LaPdGa6 in P4/mmm, (001) slab, outermost layer a half layer of La, subsurface Ga by r2SCAN meta-GGA -> mean of the two principal surface stresses (tension positive) 2.4 N/m
Mn3RhN antiperovskite, (111) slab, outermost layer a half layer of N, subsurface Mn3Rh by r2SCAN meta-GGA -> surface energy γ 1.91 J m⁻²
LaRu3Si2 in P6/mmm, (0001) slab, outermost layer a half layer of LaSi2, subsurface 3 Ru by r2SCAN meta-GGA -> surface energy γ 2.29 J m⁻²
Sc4Bi3Te in Cmmm, (110) surface, ending in half a plane of BiTe over 2 Sc by r²SCAN+rVV10 -> workfunction 4.57 eV
Mg2CdZn2Te5 in I-4m2, N on Te's site, site 2c at 0 0.5 0.25, in the growth that favours it most by r²SCAN+rVV10 with HSE06 band edges -> formation energy ΔE_f with the Fermi level at the center of the bandgap 1.11 eV
Rh0.375Cd0.625Se in P6_3mc, randomly substituted solid solution by r²SCAN+rVV10 (remark: The cell didn't keep the structure that is given, since its atoms moved up to 0.9 Å from their sites, so its values are those of a distorted form) -> mixing enthalpy ΔH_mix 118.3 meV per atom, interaction parameter of mixing Ω_mix 1.010 eV per shared site, spin magnetisation per atom 0.02 μ_B/atom, mass density 6.41 g/cm³, (V − V_Vegard)/V_Vegard -2.4 %
Mn2CoSn3 in Cmmm, (110) slab, outermost layer Sn, subsurface MnCo by r2SCAN meta-GGA -> workfunction 4.33 eV
SrLu2O4 in Pnma, (100) slab, outermost layer a half layer of Sr, subsurface O, from the bulk band edges by r2SCAN meta-GGA -> CBM depth below vacuum -0.74 eV